Q: What does r2SCAN+rVV10 give for the band of the symmetric Si-H stretch of SiH3 bonded to Ge (one mode per cell) at the reacting site after the step SiH4(g) → SiH3* + H* (at neighbouring atoms of two dimers in one row (bare Ge and bare Ge)) on pristine Si(001)(2×1) (2.4 nm² cell) (remark: not checked against measurements; this method's intensities are noisy on Si and Ge, and weak ones by twofold or more; the product may have lower forms)?
A: The absolute IR intensity A per cell (E-field perpendicular to the surface) is 20 km/mol.

Task: estimate the r2SCAN+rVV10 result for the band of the skeletal bend at Al bonded to six O (mixed with the Hf-O stretch of O bonded to three Al and Hf; antisymmetric Al-O stretch of O bonded to three Al and Hf; one mode per cell) at the reacting site after the step HfCl4 → HfCl3* + Cl* on pristine (0001) facet of alpha-Al2O3 (1.4 nm² cell) (remark: not checked against measurements; the product may have lower forms).
Answer: absolute IR intensity A per cell (E-field perpendicular to the surface) 75 km/mol

Task: estimate the rev-vdW-DF2 result for the band of the symmetric N-H stretch of NH2 bonded to Hf and N (one mode per cell) at the reacting site after the step O-HfCl3* + N2H4 → O-HfCl2(NHNH2)* + HCl (earlier: HfCl4 binds at O-H and loses Cl as HCl) on SiO2(101) (α-cristobalite, 4.9 single silanols/nm²) (1.6 nm² cell) (remark: not checked against measurements; the product may have lower forms).
Answer: absolute IR intensity A per cell (E-field perpendicular to the surface) 0.3 km/mol

Q: What does PBEsol give for the band of the bend of SiH bonded to three N (mixed with the antisymmetric Si-N stretch of NH bonded to two Si; the higher in wavenumber of 2 such; 3 modes per cell) on β-Si3N4(0001) with 6.0 Si-H and 6.0 NH per nm² (1.5 nm² cell) (remark: not checked against measurements; less sure, as it couples to atoms that were held)?
A: The absolute IR intensity A per cell (E-field perpendicular to the surface) is 15 km/mol.